When hexagonal NF₃ in P6₃mc, no. 186 is calculated with a learned potential, harmonic, on a structure that the potential relaxed and DFT didn't, the lowest Γ-point optical phonon frequency from a machine-learned potential (negative if imaginary) is 7 1/cm, the highest zone-centre mode wavenumber from an ML force field neglecting LO/TO splitting is 1053 1/cm, the lowest phonon frequency at cell-doubling wavevectors from a machine-learning potential (negative if imaginary) is 20 1/cm, the MLIP minimum phonon frequency ω_min (negative if imaginary, otherwise 0) is 0 1/cm, the MLIP maximum phonon frequency is 1054 1/cm and the mean phonon frequency ⟨ω⟩ (MLIP) is 405 1/cm.

We ran r2SCAN on hexagonal Ti₃MoN₄ in P6₃/mmc, no. 194 and found that its heat of formation is -1.5 eV atom⁻¹.